Relaxed structures from a DFT study of atomic I adsorbed on Ni/Si-terminated NiSi(111) precovered with 1.9 acac per nm²

They can include metastable forms and reference structures, such as a clean host or a free molecule. Learned potentials proposed many of the starting structures, and made any amorphous part.

A slab (C15H21INi56O6Si64), relaxed in rev-vdW-DF2 with the first 68 atoms held:
163
Lattice="12.7812 0 0 -2.3901 12.0786 0 0 0 25" pbc="T T F"
Si 12.391 1.375 6
Si 5.402 4.395 6
Si 11.195 7.415 6
Si 4.207 10.434 6
Ni 7.761 0.351 6.214
Ni 0.773 3.371 6.214
Ni 6.566 6.391 6.214
Ni -0.422 9.41 6.214
Si 2.795 2.331 6.349
Si 8.588 5.351 6.349
Si 1.6 8.37 6.349
Si 7.393 11.39 6.349
Si 8.068 2.721 6.425
Si 1.08 5.741 6.425
Si 6.873 8.76 6.425
Si -0.115 11.78 6.425
Ni 10.09 1.681 6.56
Ni 3.102 4.701 6.56
Ni 8.895 7.721 6.56
Ni 1.907 10.74 6.56
Si 5.46 0.657 6.774
Si 11.253 3.677 6.774
Si 4.265 6.697 6.774
Si 10.058 9.716 6.774
Ni 4.741 2.824 7.511
Ni 10.534 5.844 7.511
Ni 3.546 8.863 7.511
Ni 9.339 11.883 7.511
Ni 1.213 1.257 7.78
Ni 7.007 4.277 7.78
Ni 0.018 7.296 7.78
Ni 5.811 10.316 7.78
Si 7.483 0.404 8.517
Si 0.494 3.424 8.517
Si 6.288 6.443 8.517
Si -0.701 9.463 8.517
Ni 8.646 2.4 8.731
Ni 1.658 5.42 8.731
Ni 7.451 8.439 8.731
Ni 0.463 11.459 8.731
Si 10.668 1.36 8.866
Si 3.16 1.75 8.942
Si 3.68 4.379 8.866
Si 8.953 4.77 8.942
Si 9.473 7.399 8.866
Si 1.965 7.789 8.942
Si 2.485 10.419 8.866
Si 7.758 10.809 8.942
Ni 5.182 0.71 9.077
Ni 10.975 3.73 9.077
Ni 3.987 6.749 9.077
Ni 9.78 9.769 9.077
Si 6.345 2.706 9.291
Si -0.643 5.725 9.291
Si 5.15 8.745 9.291
Si -1.838 11.765 9.291
Ni -0.167 1.853 10.028
Ni 5.627 4.873 10.028
Ni -1.362 7.892 10.028
Ni 4.432 10.912 10.028
Ni 9.087 0.286 10.296
Ni 2.099 3.305 10.296
Ni 7.892 6.325 10.296
Ni 0.903 9.345 10.296
Si 8.368 2.453 11.033
Si 1.38 5.472 11.033
Si 7.173 8.492 11.033
Si 0.185 11.512 11.033
Ni 2.532 7.486 11.248
Ni 8.345 10.502 11.249
Ni 3.725 1.456 11.276
Ni 9.539 4.473 11.259
Si 5.749 0.366 11.402
Si 11.042 0.772 11.423
Si 11.552 3.4 11.407
Si 4.044 3.821 11.381
Si 4.551 6.433 11.387
Si 9.847 6.809 11.428
Si 10.361 9.434 11.405
Ni 6.063 2.713 11.537
Si 2.866 9.824 11.466
Ni -0.917 5.743 11.568
Ni 4.888 8.769 11.561
Ni -2.112 11.77 11.556
Si 1.422 1.732 11.828
Si 7.262 4.706 11.816
Si 0.255 7.768 11.828
Si 6.055 10.771 11.756
Ni 7.705 0.862 12.541
Ni 6.464 6.904 12.575
Ni 0.645 3.955 12.684
Ni -0.534 9.986 12.681
Ni 9.943 2.312 12.806
Ni 2.97 5.377 12.807
Ni 8.726 8.338 12.785
Ni 1.772 11.404 12.815
Ni 4.539 3.379 13.53
Ni 11.591 0.401 13.625
Si 3.369 1.349 13.636
Si 2.271 7.428 13.634
Si 8.028 10.396 13.622
Si 9.243 4.371 13.657
Ni 10.338 6.443 13.653
Ni 3.48 9.461 13.678
Si 6.444 2.258 13.898
Si 4.922 5.68 13.925
Ni 5.696 10.76 13.939
Si 11.806 2.753 13.983
Ni 6.92 4.528 14.019
Si 5.619 8.528 14.013
Si 10.618 8.771 13.957
Si 3.698 11.853 13.985
Ni 1.093 1.747 14.085
Si -0.332 5.555 14.085
Ni -0.075 7.789 14.066
Si -1.5 11.58 14.088
Si 9.391 0.563 14.157
Si 2.417 3.703 14.205
Si 8.099 6.624 14.205
Si 1.271 9.712 14.209
O -0.216 4.881 15.638
O -1.442 10.901 15.64
O 7.467 7.149 15.683
C 6.095 7.577 15.725
C 10.84 9.553 15.739
C 12.059 3.539 15.768
C 5.116 6.341 15.769
O 2.346 3.828 15.907
O 1.131 9.85 15.901
O 6.588 4.506 16.067
C -0.887 8.542 16.146
C 0.331 2.523 16.172
H 4.162 6.683 16.196
C 1.695 2.676 16.311
C 0.476 8.702 16.296
H 8.885 10.233 16.337
H 10.088 4.197 16.366
I 8.615 0.436 16.601
H -0.086 1.612 16.613
H 3.522 1.57 16.569
C 5.692 5.224 16.555
H -1.3 7.628 16.584
H 2.295 7.614 16.596
C 9.663 9.541 16.697
C 10.906 3.568 16.753
H 9.221 8.538 16.785
H 10.509 2.563 16.945
C 5.932 8.472 16.944
H 6.594 9.345 16.862
H 4.897 8.838 17.017
C 2.558 1.724 17.081
C 1.322 7.759 17.094
H 2.065 0.753 17.224
H 0.835 6.785 17.229
H 11.253 4.001 17.707
H 9.989 9.885 17.694
H 4.108 4.638 17.821
C 5.169 4.925 17.925
H 6.192 7.928 17.868
H 2.782 2.168 18.067
H 1.526 8.214 18.079
H 5.733 4.107 18.388
H 5.195 5.824 18.559

A slab (C15H21INi56O6Si64), relaxed in rev-vdW-DF2 with the first 68 atoms held:
163
Lattice="12.7812 0 0 -2.3901 12.0786 0 0 0 25" pbc="T T F"
Si 12.391 1.375 6
Si 5.402 4.395 6
Si 11.195 7.415 6
Si 4.207 10.434 6
Ni 7.761 0.351 6.214
Ni 0.773 3.371 6.214
Ni 6.566 6.391 6.214
Ni -0.422 9.41 6.214
Si 2.795 2.331 6.349
Si 8.588 5.351 6.349
Si 1.6 8.37 6.349
Si 7.393 11.39 6.349
Si 8.068 2.721 6.425
Si 1.08 5.741 6.425
Si 6.873 8.76 6.425
Si -0.115 11.78 6.425
Ni 10.09 1.681 6.56
Ni 3.102 4.701 6.56
Ni 8.895 7.721 6.56
Ni 1.907 10.74 6.56
Si 5.46 0.657 6.774
Si 11.253 3.677 6.774
Si 4.265 6.697 6.774
Si 10.058 9.716 6.774
Ni 4.741 2.824 7.511
Ni 10.534 5.844 7.511
Ni 3.546 8.863 7.511
Ni 9.339 11.883 7.511
Ni 1.213 1.257 7.78
Ni 7.007 4.277 7.78
Ni 0.018 7.296 7.78
Ni 5.811 10.316 7.78
Si 7.483 0.404 8.517
Si 0.494 3.424 8.517
Si 6.288 6.443 8.517
Si -0.701 9.463 8.517
Ni 8.646 2.4 8.731
Ni 1.658 5.42 8.731
Ni 7.451 8.439 8.731
Ni 0.463 11.459 8.731
Si 10.668 1.36 8.866
Si 3.16 1.75 8.942
Si 3.68 4.379 8.866
Si 8.953 4.77 8.942
Si 9.473 7.399 8.866
Si 1.965 7.789 8.942
Si 2.485 10.419 8.866
Si 7.758 10.809 8.942
Ni 5.182 0.71 9.077
Ni 10.975 3.73 9.077
Ni 3.987 6.749 9.077
Ni 9.78 9.769 9.077
Si 6.345 2.706 9.291
Si -0.643 5.725 9.291
Si 5.15 8.745 9.291
Si -1.838 11.765 9.291
Ni -0.167 1.853 10.028
Ni 5.627 4.873 10.028
Ni -1.362 7.892 10.028
Ni 4.432 10.912 10.028
Ni 9.087 0.286 10.296
Ni 2.099 3.305 10.296
Ni 7.892 6.325 10.296
Ni 0.903 9.345 10.296
Si 8.368 2.453 11.033
Si 1.38 5.472 11.033
Si 7.173 8.492 11.033
Si 0.185 11.512 11.033
Ni 9.535 4.435 11.22
Ni 8.358 10.515 11.218
Ni 3.723 1.452 11.251
Ni 2.541 7.49 11.275
Si 5.734 0.398 11.395
Si 11.545 3.364 11.445
Si 4.551 6.4 11.417
Si 9.836 6.792 11.431
Si 10.344 9.432 11.399
Si 2.849 9.859 11.367
Si 11.04 0.768 11.467
Si 4.061 3.784 11.454
Ni 6.08 2.737 11.561
Ni -0.925 5.709 11.552
Ni 4.896 8.778 11.583
Ni -2.117 11.783 11.58
Si 1.453 1.708 11.756
Si 7.239 4.753 11.763
Si 0.222 7.761 11.806
Si 6.089 10.758 11.761
Ni 7.651 0.862 12.557
Ni 6.485 6.918 12.556
Ni 0.658 3.909 12.685
Ni -0.578 9.984 12.678
Ni 9.932 2.29 12.838
Ni 2.951 5.308 12.807
Ni 8.717 8.328 12.794
Ni 1.781 11.433 12.814
Ni 3.289 9.378 13.511
Si 9.184 4.341 13.599
Ni 10.356 6.433 13.621
Si 2.144 7.34 13.616
Si 8.072 10.413 13.601
Ni 11.514 0.391 13.718
Ni 4.632 3.4 13.663
Ni 1.13 1.64 13.936
Ni 6.872 4.71 13.937
Ni 5.714 10.385 13.903
Si 3.77 11.622 13.92
Si 3.531 1.304 13.971
Si 6.744 2.474 13.976
Si -0.33 5.529 14.027
Si 4.869 5.731 14.031
Si 5.04 8.12 14.012
Si 10.59 8.766 13.951
Si 11.865 2.675 14.07
Ni -0.12 7.766 14.053
Si 9.216 0.544 14.221
Si 2.407 3.587 14.243
Si 8.153 6.565 14.2
Si 1.181 9.729 14.168
Si -1.57 11.526 14.16
O -0.407 4.964 15.61
O 8.498 1.031 15.683
C 7.145 1.534 15.682
O -1.452 10.815 15.694
C 6.187 0.268 15.763
O 3.848 0.921 15.769
C 11.985 3.585 15.828
C 10.851 9.459 15.761
O 2.239 4.029 15.873
O 1.123 9.805 15.871
H 9.907 4.16 16.097
C -0.857 8.444 16.113
C 0.507 8.627 16.248
C 4.856 0.398 16.354
I 5.899 9.156 16.354
H 8.912 10.104 16.437
H 4.359 11.625 16.38
H -1.248 7.516 16.543
H 2.369 7.58 16.508
C 0.263 2.89 16.639
C 10.683 3.583 16.623
C 9.696 9.395 16.74
H 10.312 2.558 16.774
C 1.574 3.215 16.752
H 7.681 3.291 16.819
H 9.255 8.387 16.779
C 6.991 2.438 16.894
H 5.966 2.839 16.945
C 1.393 7.688 17.007
H 0.929 6.699 17.122
H -0.114 2.164 17.364
H 3.402 2.47 17.594
H 10.851 4.055 17.607
C 2.223 11.926 17.721
H 7.215 1.884 17.822
H 10.043 9.672 17.75
H 2.68 10.929 17.802
C 2.416 2.82 17.923
H 1.15 11.869 17.935
H 1.589 8.12 18.005
H 5.115 0.492 18.464
H 1.927 2.046 18.529
H 2.581 3.708 18.558

A slab (C15H21INi56O6Si64), relaxed in rev-vdW-DF2 with the first 68 atoms held:
163
Lattice="12.7812 0 0 -2.3901 12.0786 0 0 0 25" pbc="T T F"
Si 12.391 1.375 6
Si 5.402 4.395 6
Si 11.195 7.415 6
Si 4.207 10.434 6
Ni 7.761 0.351 6.214
Ni 0.773 3.371 6.214
Ni 6.566 6.391 6.214
Ni -0.422 9.41 6.214
Si 2.795 2.331 6.349
Si 8.588 5.351 6.349
Si 1.6 8.37 6.349
Si 7.393 11.39 6.349
Si 8.068 2.721 6.425
Si 1.08 5.741 6.425
Si 6.873 8.76 6.425
Si -0.115 11.78 6.425
Ni 10.09 1.681 6.56
Ni 3.102 4.701 6.56
Ni 8.895 7.721 6.56
Ni 1.907 10.74 6.56
Si 5.46 0.657 6.774
Si 11.253 3.677 6.774
Si 4.265 6.697 6.774
Si 10.058 9.716 6.774
Ni 4.741 2.824 7.511
Ni 10.534 5.844 7.511
Ni 3.546 8.863 7.511
Ni 9.339 11.883 7.511
Ni 1.213 1.257 7.78
Ni 7.007 4.277 7.78
Ni 0.018 7.296 7.78
Ni 5.811 10.316 7.78
Si 7.483 0.404 8.517
Si 0.494 3.424 8.517
Si 6.288 6.443 8.517
Si -0.701 9.463 8.517
Ni 8.646 2.4 8.731
Ni 1.658 5.42 8.731
Ni 7.451 8.439 8.731
Ni 0.463 11.459 8.731
Si 10.668 1.36 8.866
Si 3.16 1.75 8.942
Si 3.68 4.379 8.866
Si 8.953 4.77 8.942
Si 9.473 7.399 8.866
Si 1.965 7.789 8.942
Si 2.485 10.419 8.866
Si 7.758 10.809 8.942
Ni 5.182 0.71 9.077
Ni 10.975 3.73 9.077
Ni 3.987 6.749 9.077
Ni 9.78 9.769 9.077
Si 6.345 2.706 9.291
Si -0.643 5.725 9.291
Si 5.15 8.745 9.291
Si -1.838 11.765 9.291
Ni -0.167 1.853 10.028
Ni 5.627 4.873 10.028
Ni -1.362 7.892 10.028
Ni 4.432 10.912 10.028
Ni 9.087 0.286 10.296
Ni 2.099 3.305 10.296
Ni 7.892 6.325 10.296
Ni 0.903 9.345 10.296
Si 8.368 2.453 11.033
Si 1.38 5.472 11.033
Si 7.173 8.492 11.033
Si 0.185 11.512 11.033
Ni 9.553 4.467 11.209
Ni 8.34 10.496 11.249
Ni 3.722 1.465 11.27
Ni 2.536 7.472 11.263
Si 5.743 0.379 11.396
Si 11.045 0.767 11.415
Si 11.556 3.4 11.399
Si 4.041 3.832 11.398
Si 4.568 6.426 11.414
Si 9.845 6.809 11.439
Si 10.342 9.419 11.42
Si 2.852 9.835 11.419
Ni 4.866 8.765 11.539
Ni 6.081 2.733 11.578
Ni -0.923 5.742 11.565
Ni -2.114 11.763 11.551
Si 1.415 1.734 11.822
Si 7.27 4.728 11.801
Si 0.254 7.761 11.832
Si 6.051 10.768 11.761
Ni 7.693 0.845 12.547
Ni 6.473 6.949 12.567
Ni 0.647 3.957 12.687
Ni -0.558 9.98 12.689
Ni 9.931 2.298 12.804
Ni 8.723 8.303 12.84
Ni 1.739 11.402 12.777
Ni 3.046 5.396 12.877
Ni 11.584 0.389 13.616
Si 3.339 1.339 13.626
Ni 4.52 3.372 13.568
Si 9.356 4.385 13.572
Ni 3.406 9.46 13.593
Si 8.032 10.375 13.622
Ni 10.345 6.447 13.675
Si 2.225 7.408 13.66
Si 6.201 2.005 13.928
Si 11.808 2.74 13.96
Ni 7.022 4.16 13.954
Si 5.15 5.58 13.956
Si 5.498 8.519 13.956
Si 10.612 8.764 13.981
Ni 5.698 10.738 13.956
Si 3.665 11.727 13.985
Si 9.397 0.531 14.141
Ni 1.085 1.728 14.08
Si -0.344 5.535 14.11
Ni -0.096 7.768 14.069
Si -1.53 11.559 14.105
Si 2.396 3.713 14.218
Si 8.053 6.474 14.171
Si 1.234 9.714 14.19
O 5.34 7.874 15.508
O -0.248 4.84 15.661
C 5.586 6.474 15.681
O -1.492 10.901 15.67
C 12.051 3.485 15.756
C 10.832 9.538 15.764
O 2.322 3.798 15.918
C 7.148 6.382 15.939
O 1.104 9.916 15.876
O 7.343 4.031 15.985
C 0.325 2.472 16.159
C -0.867 8.563 16.184
C 1.686 2.639 16.311
H 10.074 4.104 16.312
C 0.488 8.77 16.326
H 8.824 10.112 16.341
I 8.576 0.145 16.563
H 3.519 1.546 16.57
H -0.087 1.555 16.594
C 7.502 5.112 16.594
H 3.694 6.076 16.642
H 7.404 7.253 16.567
H -1.247 7.644 16.642
H 2.354 7.771 16.614
C 10.875 3.466 16.71
C 9.649 9.485 16.714
H 10.473 2.452 16.845
H 9.281 8.453 16.824
C 4.766 5.985 16.863
C 2.555 1.696 17.082
H 4.962 4.922 17.069
C 1.382 7.874 17.12
H 2.069 0.722 17.229
H 0.937 6.882 17.278
H 11.188 3.861 17.693
H 9.945 9.861 17.708
H 4.989 6.583 17.765
C 8.021 5.102 17.999
H 2.778 2.148 18.064
H 8.924 5.732 18.063
H 1.582 8.349 18.097
H 8.254 4.082 18.323
H 7.274 5.554 18.671

A slab (C15H21INi56O6Si64), relaxed in rev-vdW-DF2 with the first 68 atoms held:
163
Lattice="12.7812 0 0 -2.3901 12.0786 0 0 0 25" pbc="T T F"
Si 12.391 1.375 6
Si 5.402 4.395 6
Si 11.195 7.415 6
Si 4.207 10.434 6
Ni 7.761 0.351 6.214
Ni 0.773 3.371 6.214
Ni 6.566 6.391 6.214
Ni -0.422 9.41 6.214
Si 2.795 2.331 6.349
Si 8.588 5.351 6.349
Si 1.6 8.37 6.349
Si 7.393 11.39 6.349
Si 8.068 2.721 6.425
Si 1.08 5.741 6.425
Si 6.873 8.76 6.425
Si -0.115 11.78 6.425
Ni 10.09 1.681 6.56
Ni 3.102 4.701 6.56
Ni 8.895 7.721 6.56
Ni 1.907 10.74 6.56
Si 5.46 0.657 6.774
Si 11.253 3.677 6.774
Si 4.265 6.697 6.774
Si 10.058 9.716 6.774
Ni 4.741 2.824 7.511
Ni 10.534 5.844 7.511
Ni 3.546 8.863 7.511
Ni 9.339 11.883 7.511
Ni 1.213 1.257 7.78
Ni 7.007 4.277 7.78
Ni 0.018 7.296 7.78
Ni 5.811 10.316 7.78
Si 7.483 0.404 8.517
Si 0.494 3.424 8.517
Si 6.288 6.443 8.517
Si -0.701 9.463 8.517
Ni 8.646 2.4 8.731
Ni 1.658 5.42 8.731
Ni 7.451 8.439 8.731
Ni 0.463 11.459 8.731
Si 10.668 1.36 8.866
Si 3.16 1.75 8.942
Si 3.68 4.379 8.866
Si 8.953 4.77 8.942
Si 9.473 7.399 8.866
Si 1.965 7.789 8.942
Si 2.485 10.419 8.866
Si 7.758 10.809 8.942
Ni 5.182 0.71 9.077
Ni 10.975 3.73 9.077
Ni 3.987 6.749 9.077
Ni 9.78 9.769 9.077
Si 6.345 2.706 9.291
Si -0.643 5.725 9.291
Si 5.15 8.745 9.291
Si -1.838 11.765 9.291
Ni -0.167 1.853 10.028
Ni 5.627 4.873 10.028
Ni -1.362 7.892 10.028
Ni 4.432 10.912 10.028
Ni 9.087 0.286 10.296
Ni 2.099 3.305 10.296
Ni 7.892 6.325 10.296
Ni 0.903 9.345 10.296
Si 8.368 2.453 11.033
Si 1.38 5.472 11.033
Si 7.173 8.492 11.033
Si 0.185 11.512 11.033
Ni 3.757 1.425 11.204
Ni 9.517 4.472 11.278
Ni 2.547 7.493 11.252
Ni 8.327 10.514 11.256
Si 5.78 0.381 11.4
Si 11.539 3.392 11.395
Si 4.559 6.42 11.4
Si 9.833 6.844 11.395
Si 10.347 9.457 11.386
Si 2.859 9.829 11.424
Si 11.042 0.78 11.462
Si 4.048 3.777 11.452
Ni -0.946 5.732 11.503
Ni 6.077 2.716 11.554
Ni 4.875 8.763 11.568
Ni -2.095 11.799 11.558
Si 1.477 1.72 11.749
Si 7.221 4.752 11.831
Si 0.262 7.731 11.815
Si 6.045 10.789 11.832
Ni 0.677 3.896 12.605
Ni -0.527 9.938 12.584
Ni 7.666 0.928 12.684
Ni 6.437 6.977 12.692
Ni 2.942 5.316 12.808
Ni 8.766 8.4 12.812
Ni 1.751 11.372 12.773
Ni 9.997 2.367 12.866
Si 3.45 1.345 13.589
Ni 10.354 6.429 13.552
Si 2.255 7.404 13.638
Si 8.059 10.441 13.64
Ni 11.666 0.388 13.652
Ni 4.626 3.425 13.656
Si 9.204 4.392 13.653
Ni 3.349 9.476 13.65
Si -0.433 5.452 13.794
Ni 1.123 1.698 13.917
Si 4.827 5.762 13.951
Ni -0.052 7.666 14.027
Si 10.697 8.745 13.953
Si -1.385 11.56 14.012
Si 3.64 11.799 13.952
Si 6.722 2.525 14.095
Si 11.896 2.728 14.102
Ni 6.908 4.768 14.091
Si 5.434 8.557 14.112
Ni 5.719 10.794 14.076
Si 9.466 0.646 14.216
Si 2.421 3.546 14.208
Si 8.213 6.73 14.216
Si 1.123 9.705 14.22
O 6.76 1.841 15.645
C 6.248 0.497 15.737
C 5.013 6.511 15.745
O 5.475 7.874 15.669
O 0.487 10.246 15.692
C -0.89 10.655 15.732
C -1.863 9.412 15.799
O 9.319 0.766 15.907
O 8.085 6.876 15.911
O -0.353 7.608 16.073
C 4.901 11.553 16.144
C 6.089 5.526 16.156
H 9.972 9.75 16.245
H 4.297 1.19 16.328
C 7.449 5.711 16.308
H 3.017 7.109 16.319
C 6.266 11.702 16.298
I 11.987 3.304 16.637
H 5.697 4.605 16.599
H 9.296 4.657 16.641
C -1.265 8.298 16.572
H 4.478 10.644 16.583
H 8.069 10.588 16.602
C 5.071 0.498 16.695
H 3.408 5.416 16.726
C 3.814 6.439 16.675
H 1.965 0.386 16.817
H 2.233 11.577 16.791
C -1.066 11.578 16.928
H -2.108 11.925 17
C 8.31 4.789 17.11
C 7.102 10.755 17.102
H 7.841 3.804 17.244
H 6.6 9.791 17.254
H 5.402 0.847 17.688
H 4.104 6.756 17.691
H 9.938 7.68 17.831
C 10.999 7.967 17.935
H -0.789 11.065 17.865
H 8.486 5.243 18.102
H 7.318 11.223 18.078
H -1.215 7.139 18.377
H 11.028 8.852 18.59

A slab (C15H21Ni56O6Si64), relaxed in rev-vdW-DF2 with the first 68 atoms held:
162
Lattice="12.7812 0 0 -2.3901 12.0786 0 0 0 25" pbc="T T F"
Si 12.391 1.375 6
Si 5.402 4.395 6
Si 11.195 7.415 6
Si 4.207 10.434 6
Ni 7.761 0.351 6.214
Ni 0.773 3.371 6.214
Ni 6.566 6.391 6.214
Ni -0.422 9.41 6.214
Si 2.795 2.331 6.349
Si 8.588 5.351 6.349
Si 1.6 8.37 6.349
Si 7.393 11.39 6.349
Si 8.068 2.721 6.425
Si 1.08 5.741 6.425
Si 6.873 8.76 6.425
Si -0.115 11.78 6.425
Ni 10.09 1.681 6.56
Ni 3.102 4.701 6.56
Ni 8.895 7.721 6.56
Ni 1.907 10.74 6.56
Si 5.46 0.657 6.774
Si 11.253 3.677 6.774
Si 4.265 6.697 6.774
Si 10.058 9.716 6.774
Ni 4.741 2.824 7.511
Ni 10.534 5.844 7.511
Ni 3.546 8.863 7.511
Ni 9.339 11.883 7.511
Ni 1.213 1.257 7.78
Ni 7.007 4.277 7.78
Ni 0.018 7.296 7.78
Ni 5.811 10.316 7.78
Si 7.483 0.404 8.517
Si 0.494 3.424 8.517
Si 6.288 6.443 8.517
Si -0.701 9.463 8.517
Ni 8.646 2.4 8.731
Ni 1.658 5.42 8.731
Ni 7.451 8.439 8.731
Ni 0.463 11.459 8.731
Si 10.668 1.36 8.866
Si 3.16 1.75 8.942
Si 3.68 4.379 8.866
Si 8.953 4.77 8.942
Si 9.473 7.399 8.866
Si 1.965 7.789 8.942
Si 2.485 10.419 8.866
Si 7.758 10.809 8.942
Ni 5.182 0.71 9.077
Ni 10.975 3.73 9.077
Ni 3.987 6.749 9.077
Ni 9.78 9.769 9.077
Si 6.345 2.706 9.291
Si -0.643 5.725 9.291
Si 5.15 8.745 9.291
Si -1.838 11.765 9.291
Ni -0.167 1.853 10.028
Ni 5.627 4.873 10.028
Ni -1.362 7.892 10.028
Ni 4.432 10.912 10.028
Ni 9.087 0.286 10.296
Ni 2.099 3.305 10.296
Ni 7.892 6.325 10.296
Ni 0.903 9.345 10.296
Si 8.368 2.453 11.033
Si 1.38 5.472 11.033
Si 7.173 8.492 11.033
Si 0.185 11.512 11.033
Ni 2.532 7.487 11.245
Ni 8.346 10.48 11.215
Ni 3.726 1.452 11.275
Ni 9.538 4.474 11.255
Si 5.748 0.362 11.406
Si 11.033 0.751 11.447
Si 11.545 3.398 11.402
Si 4.042 3.824 11.382
Si 4.553 6.442 11.384
Si 9.847 6.81 11.425
Si 10.365 9.434 11.402
Ni 6.056 2.716 11.532
Si 2.865 9.826 11.476
Ni -0.918 5.743 11.566
Ni 4.892 8.781 11.571
Ni -2.111 11.77 11.553
Si 1.422 1.73 11.827
Si 7.26 4.708 11.815
Si 0.255 7.766 11.832
Si 6.058 10.784 11.765
Ni 7.703 0.867 12.509
Ni 6.465 6.909 12.574
Ni 0.637 3.958 12.691
Ni -0.53 9.981 12.682
Ni 9.928 2.286 12.812
Ni 2.974 5.381 12.806
Ni 8.727 8.34 12.783
Ni 1.789 11.415 12.833
Ni 4.535 3.392 13.537
Si 3.373 1.359 13.638
Si 9.241 4.367 13.645
Ni 10.333 6.441 13.649
Si 2.275 7.433 13.631
Si 8.029 10.396 13.606
Ni 11.589 0.399 13.653
Ni 3.488 9.477 13.686
Si 6.441 2.26 13.88
Si 4.924 5.694 13.925
Ni 5.701 10.777 13.948
Si 11.807 2.739 13.953
Ni 6.918 4.532 14.019
Si 5.636 8.549 14.012
Si 10.621 8.768 13.952
Si 3.731 11.87 14.035
Ni 1.096 1.739 14.085
Si -0.361 5.532 14.116
Ni -0.075 7.771 14.075
Si -1.497 11.572 14.089
Si 9.373 0.53 14.216
Si 2.407 3.709 14.202
Si 8.1 6.626 14.204
Si 1.274 9.708 14.209
O -1.435 10.892 15.643
O -0.308 4.841 15.672
O 7.474 7.163 15.682
C 6.103 7.596 15.72
C 10.843 9.545 15.737
C 12.014 3.478 15.752
C 5.121 6.362 15.769
O 2.303 3.838 15.902
O 1.135 9.831 15.903
O 6.586 4.521 16.072
C -0.889 8.529 16.143
C 0.311 2.488 16.154
H 4.168 6.708 16.196
C 1.674 2.668 16.292
H 10.023 4.079 16.34
C 0.476 8.682 16.29
H 8.889 10.225 16.328
H -0.081 1.565 16.594
H 3.522 1.601 16.564
C 5.692 5.245 16.557
H -1.306 7.617 16.579
H 2.284 7.571 16.582
H 10.416 2.384 16.744
C 10.823 3.407 16.691
C 9.665 9.534 16.693
H 9.221 8.533 16.78
H 6.583 9.388 16.826
C 5.939 8.503 16.931
H 4.898 8.851 17.011
C 2.55 1.732 17.066
C 1.318 7.733 17.086
H 2.078 0.749 17.199
H 0.82 6.765 17.231
H 11.12 3.723 17.706
H 9.991 9.878 17.69
H 4.103 4.668 17.82
C 5.165 4.952 17.927
H 6.22 7.977 17.859
H 2.753 2.175 18.057
H 1.534 8.191 18.066
H 5.724 4.133 18.395
H 5.193 5.853 18.559
